Computed values

formula, system, functional, remark, energy relative to the polar Pca21 film [meV per formula unit]
polar orthorhombic (Pca21) ZrO2 with In on 6.25% of the cation sites and compensating vacancies on 1.56% of the O sites, "clamped to the polar phase's (001) plane at -2% biaxial strain, in its own lowest orientation, one quasi-random Zr30In2O63 cell", GGA-PBEsol, not checked against measurements, -23.4
"ZrO₂ in the tetragonal P42/nmc structure with Er replacing 6.25% of the cations, charge-balanced by vacancies on 1.56% of the O sites", "εxx = εyy = -2% referred to the polar phase's (001) plane, this phase's own lowest-energy orientation, one SQS realization, Zr₃₀Er₂O₆₃", GGA-PBEsol, the same calculation in r2SCAN+rVV10 missed its lab check, -14.0
antipolar orthorhombic Pbca Hf₀.₅Zr₀.₅O₂ with a strontium cation fraction of 6.25% and a compensating oxygen-vacancy concentration of 3.12% of O sites, "εxx = εyy = +2% referred to the polar phase's (111) plane, this phase's own lowest-energy orientation, one SQS realization, Hf₁₅Zr₁₅Sr₂O₆₂", GGA-PBEsol, not checked against measurements, -7.1
"HfO₂ in the tetragonal P42/nmc structure with Gd replacing 12.5% of the cations, charge-balanced by vacancies on 3.12% of the O sites", "εxx = εyy = +2% referred to the polar phase's (111) plane, this phase's own lowest-energy orientation, one SQS realization, Hf₂₈Gd₄O₆₂", HSE06 on r2SCAN+rVV10 geometries, "the same calculation in r2SCAN+rVV10 missed its lab check; the tetragonal cell is distorted, and is tetragonal only on average", -16.3
antipolar orthorhombic Pbca HfO₂ with a lutetium cation fraction of 6.25% and a compensating oxygen-vacancy concentration of 1.56% of O sites, "εxx = εyy = -2% referred to the polar phase's (001) plane, this phase's own lowest-energy orientation, one SQS realization, Hf₃₀Lu₂O₆₃", GGA-PBEsol, not checked against measurements, -42.9
ZrO₂:Ti (12.5 cat%) in the monoclinic P21/c phase, "εxx = εyy = 0% referred to the polar phase's (001) plane, this phase's own lowest-energy orientation, one SQS realization, Zr₂₈Ti₄O₆₄", HSE06 on r2SCAN+rVV10 geometries, not checked against measurements, -49.1
"O-deficient, N-doped monoclinic ZrO₂ (P21/c), 3.12% of anion sites holding N and 1.56% of O sites empty for charge neutrality", "lattice-matched to the (111) plane of the polar phase at +2% biaxial strain, in its own lowest-energy orientation, Zr₃₂O₆₁N₂ supercell", r2SCAN+rVV10, not checked against measurements, -12.3
"ZrO₂ with the monoclinic P21/c structure, Be acceptors on 3.12% of the cation sublattice, O-site vacancies (1.56%) providing charge compensation", "εxx = εyy = +2% referred to the polar phase's (001) plane, this phase's own lowest-energy orientation, one SQS realization, Zr₃₁BeO₆₃", LDA, not checked against measurements, -78.9
antipolar orthorhombic Pbca ZrO₂ with a cerium cation fraction of 12.5%, "εxx = εyy = +2% referred to the polar phase's (001) plane, this phase's own lowest-energy orientation, one SQS realization, Zr₂₈Ce₄O₆₄", HSE06 on r2SCAN+rVV10 geometries, not checked against measurements, 1.4
"Hf₀.₅Zr₀.₅O₂ with the monoclinic P21/c structure, Ca acceptors on 6.25% of the cation sublattice, O-site vacancies (3.12%) providing charge compensation", "εxx = εyy = 0% referred to the polar phase's (111) plane, this phase's own lowest-energy orientation, one SQS realization, Hf₁₅Zr₁₅Ca₂O₆₂", GGA-PBEsol, not checked against measurements; the monoclinic phase is strongly distorted, 45.3
monoclinic (P21/c) Hf0.5Zr0.5O2 with Ba on 3.12% of the cation sites and compensating vacancies on 1.56% of the O sites, "clamped to the polar phase's (111) plane at +3% biaxial strain, in its own lowest orientation, one quasi-random Zr16Hf15BaO63 cell", HSE06 on r2SCAN+rVV10 geometries, not checked against measurements, -40.4
antipolar orthorhombic (Pbca) Hf0.5Zr0.5O2 with Er on 6.25% of the cation sites and compensating vacancies on 1.56% of the O sites, "clamped to the polar phase's (111) plane at -2% biaxial strain, in its own lowest orientation, one quasi-random Hf15Zr15Er2O63 cell", LDA, not checked against measurements, -12.6